crystal & case & functional & largest N–Ti–S bond angle [deg] \\
\hline
gaseous Ti(NMe2)3(SMe) & name: tris(dimethylamido)(methanethiolato)titanium & ωB97X-D3(BJ) & 113 \\